monoclinic WZnSe$_{4}$ [C2/c] | rVV10 (remark: without LO-TO splitting) | top zone-centre optical mode 258 cm⁻¹
Mg3HgO4 [Cmmm] | PBEsol (remark: without LO-TO splitting) | top zone-centre optical mode 557 cm⁻¹